Calculated properties

r2SCAN meta-GGA gives the (110) surface of LaRhP (I41md) (5.8 Å film) a surface energy of 1.18 J/m2. DFT-LDA gives the (101) surface of Hf8Sn (I4/mmm) (7.8 Å thick film) (remark: doubtful: it includes the strain energy of another functional's geometry) a surface energy of 2.10 J/m2. DFT (PBEsol) predicts that the (110) surface of Heusler TiNi2Ga (6.2 Å thick film) has a surface energy of 1.94 J/m2. r2SCAN meta-GGA predicts that the (100) surface of antimony oxysulfide (Cmc21) (7.7 Å thick film) has a surface energy of 0.24 J/m2. r²SCAN+SOC predicts that the (11-20) surface of Pb3CdS2Se2 (R-3m) (10.4 Å thick film) (remark: doubtful: it includes the strain energy of another functional's geometry) has a surface energy of 0.33 J/m2. DFT-LDA gives the (001) surface of neptunium dodecaboride (Fm-3m) (3.7 Å thick film) (remark: doubtful: it includes the strain energy of another functional's geometry) a surface energy of 4.16 J/m2. PET-OMat-S (machine-learned potential) gives the (001) surface of orthorhombic yttrium orthoferrite (Pnma) (5.1 Å thick film) a surface energy of 1.24 J/m2. r²SCAN+rVV10 gives the (100) surface of MgNi2Si2 (I4/mmm) (7.6 Å thick film) a surface energy of 1.66 J/m2. SCAN+rVV10 gives the (001) surface of germanium dioxide (C2/m) (10.5 Å thick film) (remark: doubtful: it includes the strain energy of another functional's geometry) a surface energy of 0.91 J/m2. DFT (PBEsol) gives the (110) surface of B2 thorium monoselenide (15.3 Å thick film) a surface energy of 1.17 J/m2. r2SCAN meta-GGA predicts that the (010) surface of Ag3Zn3Al2 (C2/m) (11.4 Å film) has a surface energy of 0.80 J/m2. HSE06 hybrid DFT predicts that the (010) surface of lead hafnate (P21/m) (10.3 Å thick film) has a surface energy of 0.73 J/m2. mBEEF gives the (100) surface of AcZnPO (P4/nmm) (18.3 Å thick film) (remark: doubtful: it includes the strain energy of another functional's geometry) a surface energy of 0.81 J/m2. r2SCAN meta-GGA predicts that the (110) surface of Sc3CuO (Cmcm) (12.5 Å film) has a surface energy of 1.47 J/m2. HSE06 hybrid DFT predicts that the (100) surface of BaGa3Al (I4mm) (6.8 Å thick film) (remark: doubtful: it includes the strain energy of another functional's geometry) has a surface energy of 0.78 J/m2. BEEF-vdW gives the (11-20) surface of Ni3Cu (R-3m) (7.4 Å thick film) (remark: doubtful: it includes the strain energy of another functional's geometry) a surface energy of 2.07 J/m2. r2SCAN meta-GGA predicts that the (100) surface of PdCuIn4 (I422) (6.6 Å film) has a surface energy of 0.74 J/m2. PET-MAD-S 1.6 (machine-learned potential) gives the (110) surface of Sc4RhPd3 (P4/mmm) (4.5 Å thick film) a surface energy of 1.34 J/m2. DFT (PBEsol) predicts that the (311) surface of Mn3Ge (Pm-3m) (4.3 Å film) (remark: doubtful) has a surface energy of 2.21 J/m2. MACE-MPA-0 (machine-learned potential) gives the (11-20) surface of PrAlH6 (R-3m) (9.4 Å thick film) a surface energy of 0.39 J/m2. DFT-LDA predicts that the (110) surface of Hf2TiNi (P4/mmm) (8.8 Å film) (remark: doubtful: it includes the strain energy of another functional's geometry) has a surface energy of 2.19 J/m2. SOGGA predicts that the (10-10) surface of MgPdGa (P-62m) (8.5 Å film) (remark: doubtful: it includes the strain energy of another functional's geometry) has a surface energy of 1.28 J/m2. DFT-LDA gives the (11-20) surface of InSbO3 (R3m) (5.9 Å thick film) (remark: doubtful: it includes the strain energy of another functional's geometry) a surface energy of 0.98 J/m2. HSE06 hybrid DFT predicts that the (100) surface of SrZn3 (Pmmn) (8.6 Å thick film) (remark: doubtful: it includes the strain energy of another functional's geometry) has a surface energy of 0.78 J/m2.